Simulation summary

When Ba4O12Sn2TiZr in I4/mmm is calculated with MACE-MPA-0 (machine-learned potential), the heat of formation is -2.81 eV atom⁻¹.
When L12 CuPt3 in Pm-3m is calculated with revPBE, the computed band gap is 0.00 eV.
We ran PBE on AsIn2Sb(1 0 0) in Pmn2_1 (6.8 Å film) and found that its ionisation energy is 4.76 eV.
We ran PBE on the (100) surface of Zr4CAs4 in I4/mmm (9.3 Å film) and found that its ionisation energy is 4.47 eV.